Calculated properties

the gas-phase dissociative electron attachment e⁻ + IrMeF2 → IrF2 + CH3⁻ was studied in B2GP-PLYP-D3(BJ)//ωB97X-D3(BJ) (remark: not checked against measurements), where its thermochemical threshold energy at 0 K equals 2.58 eV. Within B3LYP-D4/C-PCM, the fourth transition state in the aqueous cleavage of the Ge-O bond of Ge(OH)F2-OGe(OH)3 (a cluster model of GeO2) by HF2⁻ (3 further explicit waters, etchant at 1 mol/L, associative path; at this point: Ge-O breaks) is found to have a Ge-O distance (bond to the leaving group) of 3.138 Å and a magnitude of the imaginary frequency of 41 cm-1. Within r²SCAN, C40 VSi2(0001) with a flat, clean surface (1×1 surface unit cell) is found to have a relaxation of the top interlayer spacing (negative if it contracts) of 0.5 %. Within DD-PBE0 on HSE06 geometries, a vacancy–Mg defect pair (VSi–MgSi) in 4H-SiC (4H polytype, charge +1, spin 3/2, on the quasi-cubic site of Si and the quasi-cubic site of Si, about C1 symmetry, nucleus: Si with 4 C at 1.86 to 1.88 Å, 1.86 Å from the atom with the most spin) (remark: a state with opposed spins is lower; the ground state is unsure) is found to have a net spin on the atom (in its Voronoi cell) of 0.016 electrons. the gas-phase dissociative electron attachment e⁻ + SnI3 → SnI2⁻ + I was studied in PBE0-D3(BJ)//ωB97X-D3(BJ) (remark: not checked against measurements), where its thermochemical threshold energy at 0 K equals -0.76 eV. Within ωB97M-V//r2SCAN+rVV10, tricarbonyl(1,3-cyclohexadiene)ruthenium adsorbed on amorphous Al2O3 with 7.2 OH per nm² (coverage 0.90 per nm², intact) (remark: not checked against measurements; one small patch, and a learned potential made the glass; the surface is metastable, as it has a lower form) is found to have an adsorption energy (negative if bound) of -0.97 eV. Within HSE06, wurtzite Zn₀.₆₇Mg₀.₃₃O:Zr with 4.17% cation-site substitution and 4.17% of cation sites vacant for charge compensation (fully relaxed, single Zn₂₈Mg₁₆Zr₂O₄₈ SQS) (remark: this method missed its lab check) is found to have a computed band gap (counting any defect levels) of 3.23 eV. Within r2SCAN+rVV10, a substrate-free Hf₀.₅Zr₀.₅O₂ film with a thickness of 8 cation layers, cut parallel to the (011) plane of the polar Pca21 crystal (spontaneous polarization along c, Hf/Zr/Hf/Zr plane sequence, 1 H₂O/37 Å² adsorbed on each face, 1 H⁺/37 Å² shifted from the + face to the − face) (remark: not checked against measurements) is found to have a mean bond length in cation layer 1 (counted from the polarization's positive face) of 2.083 Å, a mean bond length in cation layer 2 (counted from the polarization's positive face) of 2.134 Å, a mean bond length in cation layer 3 (counted from the polarization's positive face) of 2.143 Å, a mean bond length in cation layer 4 (counted from the polarization's positive face) of 2.140 Å, a mean bond length in cation layer 5 (counted from the polarization's positive face) of 2.139 Å and a mean bond length in cation layer 6 (counted from the polarization's positive face) of 2.137 Å. Within ωB97M-V//r2SCAN+rVV10, the etch step (*Si)3SiH + HBr(g) → (*Si)2SiHBr + *SiH (HBr breaking the Si-Si back bond) on Si(111), with one H on each top Si atom (1.15 nm² cell) (remark: not checked against measurements) is found to have an adsorption energy before reaction (negative if bound) of -0.13 eV and a reaction energy (from the separated reactants to the product) of -0.12 eV. Cp/Rh(211) (supercell area of 1.78 nm²) was studied in rev-vdW-DF2 (remark: not checked against measurements; a forced packing, past saturation), where its mean formation energy per adsorbate (5.1 per nm², against CH4(g) and H2(g)) equals 5.10 eV. An O atom (bonded to 3 Ga at 1.90 to 1.96 Å) in amorphous In-Ga oxide (In:Ga = 1:1) (defect-free, quenched sample 2) was studied in HSE06 on r2SCAN geometries (remark: such values missed their lab check; a learned potential made the glass), where its quadrupole coupling C_Q of ¹⁷O equals 4.58 MHz. Within RPBE//rev-vdW-DF2, the TiBr₃(a) → TiBr₂(a) + Br(a) step on the C49-TiSi₂(021) slab terminated by Si (bulk cell with a < c < b) (remark: the surface itself rearranges) is found to have an activation barrier from the adsorbed reactant of 0.17 eV. Within ωB97M-V//ωB97X-D3(BJ), the gas-phase dissociative ionization e⁻ + MgCp(NHMe) → Mg(NHMe) + Cp⁺ + 2 e⁻ (remark: not checked against measurements) is found to have a thermochemical threshold energy at 0 K of 11.94 eV. CH₃C on CsCl-type RuSi(110) with mixed Ru/Si termination (supercell area of 0.97 nm²) was studied in r2SCAN+rVV10//rev-vdW-DF2 (remark: not checked against measurements; a forced packing, past saturation), where its mean formation energy per adsorbate (11.3 per nm², against CH4(g) and H2(g)) equals 2.90 eV and its mean formation energy per adsorbate (12.3 per nm², against CH4(g) and H2(g)) equals 3.19 eV. EtSH adsorbed on α-cristobalite SiO2(101) with 4.9 Si-CH3 per nm² (coverage 0.61 per nm², intact) was studied in RPBE-D3//r2SCAN+rVV10 (remark: not checked against measurements), where its adsorption energy (negative if bound) equals -0.38 eV. An O atom (bonded to 1 In, 1 Ga and 2 Zn; 3.76 Å from the defect) at interstitial H (charge -1; as H on metal; nearest metals Ga at 1.6 Å, Ga at 3.3 Å, Zn at 3.5 Å, Zn at 3.5 Å and Ga at 3.6 Å) in amorphous InGaZnO₄ with a low mass density of 4.75 g cm⁻³ was studied in r²SCAN (remark: such values missed their lab check; a learned potential made the glass; usually not the lowest form at this charge; includes a lasting rearrangement of the glass), where its quadrupole coupling C_Q of ¹⁷O equals 2.22 MHz and its field-gradient asymmetry η equals 0.61. a single niobium solute atom on a substitutional site 2.2 Å below the (111) surface of iridium was studied in r2SCAN+rVV10 on rescaled rev-vdW-DF2 geometries (remark: the same calculation in rev-vdW-DF2 missed its lab check on pure metals), where its substitution energy (Nb taken from solid Nb, Ir returned to solid Ir) equals -2.91 eV and its segregation energy (from the like site 4.4 Å deep, negative if this site is favored) equals -0.68 eV. Within PBE0-D3(BJ)//ωB97X-D3(BJ), gaseous O2 (name: oxygen) (remark: this method's mean absolute error is over its lab check's limit) is found to have an adiabatic electron affinity of 0.26 eV. Within ωB97M-V//ωB97X-D3(BJ), the gas-phase dissociation Ru(acac)⁺ → Ru⁺ + acac (acac: acetylacetonato) (remark: not checked against measurements; an atom's spin-orbit lowering may be too small) is found to have a dissociation energy at 0 K of 3.81 eV. Within PBEsol, the perovskite phase of BaTiO₃ (+3% biaxial strain in the (001) film plane, Amm2 symmetry, axes of the pseudocubic cell with a ≤ b) (remark: the same calculation in PBEsol on the r2SCAN+rVV10 structure missed its lab check) is found to have an optical permittivity along a of 5.39, an optical permittivity along b of 5.39 and an optical permittivity along c of 6.02. tetragonal (P42/nmc) Hf0.5Zr0.5O2 with Mo on 12.5% of the cation sites and compensating vacancies on 6.25% of the cation sites (stress-free, one quasi-random Zr14Hf12Mo4O64 cell) was studied in HSE06 (remark: the same calculation in r2SCAN+rVV10 missed its lab check; the tetragonal cell is distorted, and is tetragonal only on average), where its mean static permittivity (at fixed strain) equals 30.8, its lowest principal static permittivity (at fixed strain) equals 23.1, its middle principal static permittivity (at fixed strain) equals 33.9 and its highest principal static permittivity (at fixed strain) equals 35.5. Within rev-vdW-DF2, the net reaction Mo(CO)₆(g) + 2O₃(g) = Mo(s) + 6CO₂(g) (remark: this method missed its lab check, putting depositions too far uphill) is found to have an electronic reaction energy of -16.71 eV, a reaction free energy with each gas at 1 bar (200 °C) of -18.09 eV, a reaction free energy with each gas at 1 bar (300 °C) of -18.40 eV and a reaction free energy with each gas at 1 bar (400 °C) of -18.71 eV. gaseous SnH(NMe2) (name: (dimethylamido)hydridotin) was studied in binary-encounter-Bethe (BEB) theory on Hartree-Fock orbitals with an ωB97M-V threshold (remark: not checked against measurements), where its total electron-impact ionization cross section at 10 eV equals 0.601 Å², its total electron-impact ionization cross section at 12 eV equals 1.51 Å², its total electron-impact ionization cross section at 15 eV equals 2.99 Å², its total electron-impact ionization cross section at 20 eV equals 5.79 Å², its total electron-impact ionization cross section at 30 eV equals 9.56 Å² and its total electron-impact ionization cross section at 50 eV equals 12.2 Å². The (101̄0) IDB* in cadmium sulfide (CdS) (space group P6₃mc, no. 186) (repeat distance 29 Å) was studied in HSE06 on r2SCAN geometries (remark: not checked against measurements; a shift away from the gap comes only from the repetition), where its computed band gap narrowing equals -0.010 eV, its valence band edge relative to the perfect crystal's equals 0.008 eV and its conduction band edge relative to the perfect crystal's equals 0.018 eV.